Relaxed structures from a DFT study of interstitial Ru at the 90° Shockley partial in Si (Fd-3m)

They can include metastable forms and reference structures, such as a clean host or a free molecule. Learned potentials proposed many of the starting structures, and made any amorphous part.

The defect in the dipole's cell (RuSi576, charge +1, net moment 1 μB), relaxed in r2SCAN:
577
Lattice="18.8602 -18.9094 0.0129 21.0645 18.9094 -0.0214 0 0 15.3992" pbc="T T T"
Si 19.607 -16.162 0.05
Si 21.801 -15.356 0.04
Si 15.06 -13.009 0.026
Si 21.719 -12.999 0.025
Si 17.281 -12.214 0.027
Si 23.907 -12.166 0.018
Si 17.262 -9.847 0.019
Si 23.893 -9.824 0.01
Si 19.489 -9.059 0.016
Si 19.532 -6.697 0.015
Si 8.267 -5.879 0.01
Si 15.082 -5.903 0.01
Si 21.763 -5.903 0.01
Si 28.343 -5.944 0.003
Si 28.385 -3.606 -0.004
Si 8.194 -3.506 0.005
Si 15.183 -3.536 0.009
Si 21.876 -3.544 0.01
Si 30.597 -2.905 0.047
Si 3.694 -2.752 0.037
Si 17.461 -2.764 0.01
Si 24.114 -2.749 -0.002
Si 17.757 -0.415 0.023
Si 36.708 -0.435 0.032
Si 20.005 0.383 0.015
Si 20.254 2.734 0.006
Si 33.988 2.718 -0.005
Si 7.327 2.793 0.008
Si 13.732 2.891 0.016
Si 22.497 3.535 0.004
Si 36.206 3.532 0.024
Si 15.941 3.597 0.004
Si 16.008 5.932 -0.003
Si 22.611 5.894 0.002
Si 18.223 6.687 -0.003
Si 24.849 6.684 0
Si 18.26 9.027 -0.009
Si 24.893 9.05 0
Si 13.859 9.794 -0.01
Si 20.465 9.828 -0.004
Si 27.124 9.842 0.001
Si 13.854 12.118 -0.008
Si 20.448 12.179 -0.006
Si 27.109 12.215 -0.001
Si 22.646 12.993 0.004
Si 22.558 15.352 0.011
Si 18.131 16.114 -0.004
Si 3.328 -0.399 0.128
Si 1.048 0.385 0.11
Si 7.621 0.43 0.083
Si 13.341 0.607 0.267
Si 31.124 -0.649 0.393
Si 11.128 0.616 1.262
Si 33.257 -0.654 1.484
Si 11.729 -3.428 1.81
Si 10.566 2.868 1.763
Si 25.017 -12.954 1.928
Si 13.877 -12.274 1.946
Si 20.603 -12.215 1.949
Si 13.892 -9.877 1.937
Si 20.592 -9.855 1.94
Si 27.187 -9.81 1.905
Si 16.131 -9.075 1.946
Si 29.402 -9.079 1.922
Si 9.427 -9.034 1.937
Si 22.804 -9.044 1.938
Si 29.408 -6.755 1.924
Si 16.177 -6.696 1.947
Si 22.852 -6.691 1.935
Si 9.441 -6.632 1.931
Si 31.626 -6.073 1.946
Si 18.427 -5.915 1.942
Si 25.071 -5.896 1.923
Si 11.695 -5.828 1.872
Si 31.64 -3.769 1.934
Si 18.542 -3.549 1.946
Si 25.174 -3.543 1.927
Si 33.783 -2.909 1.863
Si 20.8 -2.756 1.939
Si 27.394 -2.76 1.928
Si 14.066 -2.707 1.911
Si 21.092 -0.407 1.938
Si 27.647 -0.41 1.904
Si 23.383 0.386 1.906
Si 16.959 2.748 1.933
Si 23.609 2.741 1.916
Si 30.33 2.706 1.943
Si 4.065 2.761 1.949
Si 32.655 3.442 1.869
Si 19.186 3.532 1.931
Si 25.884 3.507 1.898
Si 6.216 3.612 1.914
Si 12.701 3.728 1.921
Si 32.688 5.838 1.893
Si 19.295 5.885 1.924
Si 25.972 5.881 1.912
Si 12.727 6.036 1.925
Si 14.945 6.726 1.924
Si 21.518 6.686 1.925
Si 28.224 6.662 1.923
Si 8.335 6.775 1.864
Si 21.563 9.043 1.924
Si 14.959 9.052 1.922
Si 28.258 9.052 1.921
Si 17.166 9.809 1.91
Si 23.783 9.844 1.924
Si 17.151 12.144 1.888
Si 23.769 12.207 1.928
Si 19.336 12.951 1.915
Si 25.989 13.011 1.929
Si 19.257 15.295 1.904
Si 21.419 16.136 1.935
Si 16.249 -16.206 1.989
Si 18.465 -15.383 1.976
Si 18.388 -13.021 1.956
Si 4.846 -3.533 1.96
Si 7.068 -2.704 1.965
Si 14.529 -0.377 2.01
Si 4.477 0.416 2.028
Si 16.747 0.393 1.961
Si 29.851 0.385 2.011
Si 20.995 18.479 2.004
Si 6.79 -0.338 2.121
Si 37.557 0.334 2.07
Si 11.233 -0.343 3.469
Si 33.066 0.343 3.603
Si 9.46 3.687 3.699
Si 12.77 -9.043 3.85
Si 26.115 -9.023 3.837
Si 26.152 -6.68 3.848
Si 12.797 -6.641 3.828
Si 28.369 -5.918 3.847
Si 34.892 -3.695 3.781
Si 30.65 -2.813 3.818
Si 10.668 -2.651 3.758
Si 33.7 2.646 3.821
Si 13.677 2.78 3.826
Si 22.51 3.537 3.841
Si 15.99 5.896 3.85
Si 22.622 5.899 3.845
Si 9.444 6.013 3.764
Si 31.576 6.643 3.839
Si 18.208 6.669 3.846
Si 24.864 6.69 3.838
Si 11.637 6.775 3.847
Si 18.248 9.016 3.838
Si 11.641 9.096 3.846
Si 24.91 9.063 3.843
Si 20.456 9.818 3.849
Si 27.147 9.868 3.848
Si 20.436 12.17 3.849
Si 27.154 12.258 3.848
Si 16.056 12.886 3.816
Si 19.63 -16.159 3.887
Si 21.819 -15.342 3.882
Si 14.981 -13.123 3.875
Si 21.73 -12.988 3.87
Si 17.223 -12.281 3.874
Si 23.926 -12.177 3.861
Si 10.538 -9.866 3.86
Si 17.236 -9.897 3.865
Si 23.91 -9.826 3.857
Si 19.47 -9.086 3.863
Si 19.529 -6.718 3.861
Si 15.059 -5.881 3.866
Si 21.761 -5.907 3.858
Si 8.329 -5.801 3.866
Si 28.442 -3.574 3.851
Si 15.137 -3.502 3.872
Si 21.886 -3.549 3.859
Si 8.32 -3.387 3.861
Si 3.669 -2.767 3.877
Si 17.431 -2.752 3.867
Si 24.125 -2.742 3.857
Si 30.864 -0.455 3.935
Si 3.323 -0.41 3.891
Si 17.724 -0.402 3.92
Si 24.414 -0.394 3.871
Si 1.08 0.39 3.888
Si 13.43 0.421 3.903
Si 19.995 0.387 3.872
Si 26.679 0.394 3.88
Si 20.264 2.738 3.852
Si 26.951 2.743 3.859
Si 7.287 2.896 3.863
Si 36.052 3.372 3.864
Si 15.895 3.545 3.854
Si 29.239 3.492 3.894
Si 29.32 5.869 3.869
Si 13.864 9.798 3.856
Si 13.866 12.119 3.859
Si 22.637 12.975 3.852
Si 22.539 15.33 3.856
Si 18.208 16.014 3.874
Si 36.658 -0.603 4.103
Si 7.703 0.607 4.132
Si 9.906 0.608 5.13
Si 34.431 -0.651 5.177
Si 10.439 2.854 5.63
Si 31.704 -3.587 5.747
Si 11.718 -3.439 5.742
Si 8.36 6.77 5.711
Si 16.263 -16.215 5.797
Si 18.473 -15.379 5.799
Si 18.393 -13.018 5.794
Si 25.024 -12.93 5.797
Si 13.867 -12.279 5.789
Si 20.608 -12.211 5.792
Si 13.886 -9.882 5.771
Si 20.594 -9.851 5.787
Si 27.214 -9.798 5.752
Si 16.126 -9.085 5.784
Si 9.424 -9.045 5.788
Si 22.809 -9.039 5.779
Si 29.423 -9.023 5.776
Si 16.177 -6.708 5.779
Si 22.858 -6.685 5.781
Si 29.451 -6.683 5.776
Si 9.438 -6.645 5.788
Si 18.424 -5.925 5.78
Si 25.079 -5.883 5.772
Si 31.67 -5.95 5.785
Si 11.686 -5.837 5.766
Si 18.541 -3.562 5.778
Si 4.832 -3.55 5.79
Si 25.194 -3.532 5.779
Si 33.925 -2.892 5.763
Si 20.794 -2.761 5.777
Si 7.039 -2.705 5.778
Si 14.026 -2.702 5.819
Si 27.424 -2.745 5.781
Si 21.067 -0.409 5.783
Si 27.789 -0.412 5.825
Si 4.317 0.41 5.838
Si 16.589 0.397 5.845
Si 23.303 0.403 5.769
Si 16.947 2.74 5.781
Si 30.343 2.666 5.845
Si 4.073 2.776 5.793
Si 23.579 2.754 5.779
Si 32.641 3.43 5.792
Si 19.182 3.527 5.774
Si 25.841 3.546 5.779
Si 6.23 3.64 5.806
Si 12.652 3.583 5.753
Si 32.683 5.826 5.777
Si 12.698 5.929 5.756
Si 19.293 5.884 5.772
Si 25.952 5.908 5.777
Si 14.913 6.686 5.775
Si 21.519 6.678 5.771
Si 28.206 6.679 5.792
Si 14.944 9.026 5.781
Si 21.562 9.036 5.773
Si 28.25 9.06 5.78
Si 17.157 9.789 5.763
Si 23.784 9.83 5.772
Si 17.151 12.126 5.753
Si 23.764 12.193 5.773
Si 19.345 12.926 5.793
Si 25.982 12.996 5.773
Si 19.274 15.266 5.813
Si 21.441 16.124 5.793
Si 21.175 18.488 5.837
Si 6.527 -0.371 5.891
Si 14.266 -0.34 5.948
Si 37.796 0.358 5.882
Si 30.1 0.305 5.967
Ru 32.086 -0.981 6.393
Si 9.813 -0.372 7.316
Si 34.228 0.25 7.418
Si 10.418 -2.681 7.6
Si 33.924 2.619 7.636
Si 9.458 3.683 7.588
Si 9.438 6.008 7.637
Si 19.629 -16.156 7.728
Si 21.819 -15.344 7.726
Si 15.029 -13.053 7.71
Si 21.734 -12.985 7.715
Si 17.257 -12.238 7.716
Si 23.922 -12.148 7.711
Si 10.537 -9.866 7.718
Si 17.248 -9.866 7.711
Si 23.914 -9.802 7.704
Si 12.777 -9.07 7.697
Si 19.478 -9.069 7.709
Si 26.126 -9.008 7.676
Si 12.818 -6.68 7.675
Si 19.524 -6.706 7.708
Si 26.173 -6.66 7.688
Si 8.266 -5.88 7.712
Si 15.074 -5.91 7.705
Si 21.755 -5.907 7.703
Si 28.396 -5.878 7.7
Si 34.913 -3.715 7.707
Si 21.869 -3.55 7.703
Si 8.195 -3.506 7.705
Si 15.176 -3.54 7.705
Si 28.5 -3.517 7.699
Si 3.703 -2.758 7.735
Si 17.451 -2.768 7.703
Si 30.739 -2.773 7.712
Si 24.103 -2.747 7.695
Si 36.614 -0.455 7.72
Si 17.742 -0.417 7.711
Si 24.347 -0.396 7.695
Si 19.981 0.387 7.695
Si 26.593 0.396 7.66
Si 20.249 2.738 7.704
Si 26.928 2.741 7.71
Si 7.333 2.797 7.706
Si 13.736 2.891 7.715
Si 22.493 3.541 7.706
Si 29.221 3.484 7.75
Si 36.156 3.477 7.693
Si 15.946 3.595 7.703
Si 16.012 5.93 7.7
Si 22.609 5.898 7.704
Si 29.313 5.866 7.726
Si 31.569 6.641 7.704
Si 11.643 6.75 7.673
Si 18.225 6.693 7.697
Si 24.848 6.686 7.708
Si 18.258 9.036 7.697
Si 24.891 9.05 7.705
Si 11.648 9.077 7.673
Si 13.855 9.831 7.698
Si 20.47 9.819 7.706
Si 27.125 9.836 7.711
Si 13.85 12.173 7.714
Si 20.453 12.167 7.717
Si 27.11 12.21 7.704
Si 16.067 12.876 7.687
Si 22.653 12.981 7.705
Si 22.567 15.337 7.714
Si 18.171 16.108 7.718
Si 3.387 -0.397 7.817
Si 1.141 0.4 7.791
Si 7.628 0.433 7.781
Si 13.346 0.607 7.965
Si 31.413 -0.584 8.549
Si 11.131 0.618 8.961
Si 11.728 -3.428 9.509
Si 33.528 -0.633 9.513
Si 10.568 2.87 9.461
Si 16.289 -16.17 9.639
Si 18.497 -15.361 9.647
Si 18.405 -13.002 9.638
Si 25.02 -12.949 9.622
Si 13.883 -12.278 9.636
Si 20.617 -12.205 9.637
Si 13.889 -9.88 9.627
Si 20.596 -9.847 9.631
Si 27.195 -9.803 9.598
Si 16.13 -9.078 9.639
Si 29.416 -9.078 9.611
Si 9.426 -9.035 9.642
Si 22.808 -9.042 9.63
Si 29.426 -6.752 9.611
Si 16.172 -6.699 9.64
Si 22.849 -6.691 9.625
Si 9.44 -6.632 9.633
Si 18.42 -5.918 9.635
Si 25.068 -5.903 9.612
Si 11.694 -5.83 9.571
Si 18.528 -3.554 9.639
Si 25.171 -3.552 9.61
Si 33.846 -2.937 9.625
Si 20.78 -2.76 9.628
Si 27.395 -2.775 9.621
Si 14.065 -2.709 9.61
Si 21.012 -0.405 9.637
Si 27.584 -0.419 9.589
Si 23.259 0.401 9.613
Si 37.674 0.379 9.643
Si 16.959 2.743 9.632
Si 23.579 2.748 9.636
Si 4.068 2.765 9.643
Si 32.714 3.344 9.594
Si 19.183 3.532 9.631
Si 25.853 3.529 9.649
Si 6.22 3.616 9.609
Si 12.703 3.729 9.619
Si 32.707 5.775 9.604
Si 19.294 5.886 9.625
Si 25.959 5.896 9.637
Si 12.728 6.039 9.621
Si 14.945 6.733 9.621
Si 21.516 6.683 9.63
Si 8.341 6.78 9.558
Si 21.564 9.039 9.633
Si 14.958 9.063 9.62
Si 28.257 9.05 9.64
Si 17.168 9.815 9.626
Si 23.783 9.845 9.63
Si 17.154 12.151 9.63
Si 23.771 12.207 9.633
Si 19.338 12.967 9.632
Si 25.991 13.012 9.631
Si 19.257 15.318 9.645
Si 21.432 16.136 9.632
Si 21.069 18.488 9.631
Si 31.615 -5.972 9.664
Si 31.638 -3.623 9.702
Si 4.851 -3.532 9.661
Si 7.072 -2.7 9.664
Si 14.528 -0.378 9.711
Si 4.498 0.422 9.732
Si 16.748 0.389 9.661
Si 30.354 2.659 9.676
Si 28.218 6.658 9.662
Si 6.803 -0.334 9.824
Si 29.793 0.34 9.949
Si 11.231 -0.34 11.17
Si 34.433 0.372 11.43
Si 9.457 3.687 11.398
Si 26.092 -9.065 11.532
Si 12.778 -9.043 11.546
Si 26.105 -6.736 11.539
Si 12.8 -6.64 11.526
Si 28.321 -6.031 11.532
Si 28.356 -3.723 11.531
Si 21.868 -3.553 11.545
Si 24.097 -2.758 11.535
Si 10.669 -2.65 11.459
Si 24.302 -0.404 11.534
Si 26.524 0.372 11.503
Si 33.99 2.711 11.511
Si 13.676 2.781 11.527
Si 36.209 3.533 11.542
Si 15.989 5.894 11.544
Si 9.442 6.013 11.462
Si 31.599 6.627 11.536
Si 18.207 6.666 11.549
Si 11.637 6.775 11.543
Si 18.25 9.012 11.546
Si 11.641 9.097 11.543
Si 13.86 9.818 11.545
Si 19.624 -16.152 11.577
Si 21.815 -15.347 11.577
Si 15.062 -13.013 11.561
Si 21.722 -12.995 11.565
Si 17.285 -12.218 11.565
Si 23.917 -12.194 11.558
Si 10.546 -9.874 11.554
Si 17.265 -9.853 11.56
Si 23.89 -9.85 11.552
Si 19.491 -9.065 11.558
Si 19.532 -6.704 11.555
Si 15.062 -5.881 11.565
Si 21.758 -5.907 11.55
Si 8.33 -5.795 11.566
Si 34.873 -3.647 11.584
Si 15.136 -3.502 11.571
Si 8.321 -3.381 11.562
Si 30.496 -2.862 11.642
Si 3.673 -2.76 11.575
Si 17.431 -2.755 11.568
Si 3.323 -0.404 11.583
Si 17.711 -0.403 11.631
Si 36.678 -0.424 11.588
Si 1.079 0.398 11.569
Si 13.431 0.422 11.606
Si 19.972 0.388 11.591
Si 20.251 2.738 11.559
Si 26.965 2.706 11.572
Si 7.282 2.897 11.564
Si 29.303 3.424 11.64
Si 15.894 3.542 11.551
Si 22.492 3.541 11.557
Si 29.343 5.828 11.592
Si 22.615 5.901 11.554
Si 24.852 6.702 11.553
Si 24.907 9.073 11.553
Si 20.454 9.822 11.553
Si 27.143 9.88 11.554
Si 13.858 12.147 11.556
Si 20.436 12.177 11.556
Si 27.154 12.267 11.552
Si 16.052 12.925 11.554
Si 22.637 12.983 11.553
Si 22.544 15.34 11.558
Si 18.155 16.128 11.565
Si 7.695 0.609 11.841
Si 29.906 -0.617 12.143
Si 9.9 0.609 12.833
Si 27.721 -0.605 13.24
Si 10.435 2.855 13.33
Si 11.72 -3.438 13.443
Si 27.317 -2.891 13.44
Si 33.463 -0.432 13.357
Si 8.345 6.749 13.413
Si 16.289 -16.159 13.508
Si 18.497 -15.362 13.508
Si 18.404 -13.003 13.498
Si 25.009 -12.945 13.499
Si 13.937 -12.214 13.487
Si 20.614 -12.212 13.495
Si 20.587 -9.855 13.488
Si 13.917 -9.837 13.473
Si 27.192 -9.827 13.454
Si 16.154 -9.056 13.485
Si 22.797 -9.061 13.479
Si 29.4 -9.065 13.479
Si 9.428 -9.04 13.477
Si 16.191 -6.688 13.481
Si 22.827 -6.713 13.478
Si 29.407 -6.743 13.478
Si 9.441 -6.641 13.483
Si 31.619 -6.017 13.49
Si 18.438 -5.913 13.482
Si 25.039 -5.94 13.466
Si 11.691 -5.837 13.466
Si 31.605 -3.697 13.505
Si 18.548 -3.554 13.481
Si 25.107 -3.603 13.466
Si 4.829 -3.54 13.492
Si 20.802 -2.759 13.478
Si 33.732 -2.803 13.452
Si 7.037 -2.7 13.479
Si 14.029 -2.703 13.522
Si 21.071 -0.409 13.495
Si 23.307 0.4 13.482
Si 37.751 0.4 13.513
Si 16.942 2.74 13.484
Si 23.585 2.75 13.477
Si 30.621 2.694 13.536
Si 4.053 2.771 13.498
Si 19.175 3.522 13.481
Si 25.85 3.536 13.471
Si 32.846 3.519 13.459
Si 6.215 3.628 13.508
Si 12.648 3.585 13.454
Si 12.695 5.932 13.457
Si 19.291 5.878 13.474
Si 25.959 5.902 13.473
Si 32.775 5.89 13.46
Si 14.912 6.683 13.466
Si 21.514 6.679 13.476
Si 28.211 6.682 13.481
Si 14.944 9.021 13.464
Si 21.562 9.037 13.473
Si 28.255 9.064 13.474
Si 17.156 9.79 13.466
Si 23.779 9.841 13.476
Si 17.149 12.128 13.461
Si 23.762 12.204 13.476
Si 19.33 12.968 13.477
Si 25.979 13.007 13.474
Si 19.254 15.325 13.484
Si 21.432 16.141 13.486
Si 21.133 18.504 13.499
Si 6.507 -0.369 13.598
Si 4.285 0.405 13.551
Si 16.589 0.396 13.558
Si 14.266 -0.34 13.654
Si 31.277 0.389 13.696
Si 9.807 -0.374 15.017
Si 34.847 -3.659 15.34
Si 10.418 -2.681 15.3
Si 24.466 -0.405 15.348
Si 26.779 0.348 15.26
Si 34.519 0.393 15.257
Si 9.453 3.679 15.29
Si 9.432 6.002 15.341
Si 10.544 -9.847 15.404
Si 12.788 -9.059 15.4
Si 26.101 -9.041 15.381
Si 12.824 -6.672 15.379
Si 26.13 -6.703 15.392
Si 26.999 2.711 15.351
Si 29.293 3.473 15.375
Si 29.341 5.862 15.384
Si 11.636 6.745 15.378
Si 31.589 6.67 15.371
Si 11.64 9.07 15.382
Si 16.042 12.914 15.363
